When BaCoO2 (I-42d, #122) is calculated with r2SCAN, the magnetic moment is 0.0 μB/atom. When B2 VMn is calculated with PBEsol, the magnetic moment is 0.0 μB/atom. When MnP (Pnma) is measured, the saturation moment per atom is 0.65 μB (saturation moment per Mn atom). When orthorhombic MnP (Pnma, #62) is calculated with r2SCAN, the magnetic moment is 0.0 μB/atom. We ran r2SCAN on Li2BaCl4 (I422, #97) and found that its magnetic moment is 0.0 μB/atom. When LiMnO2 (I41/amd) is calculated with r²SCAN+U, the magnetic moment is 0.0 μB/atom. When BaLuMgO2(BO3) (P4bm, #100) is calculated with r2SCAN, the magnetic moment is 0.0 μB/atom. We ran r2SCAN on La2Cu3Ni2O8 (I4/mmm, #139) (remark: the magnetic order is undecided) and found that its magnetic moment is 0.0 μB/atom. When CuMnCl4 (I-4m2, #119) is calculated with r²SCAN+U (remark: the magnetic order is undecided), the magnetic moment is 0.7 μB/atom.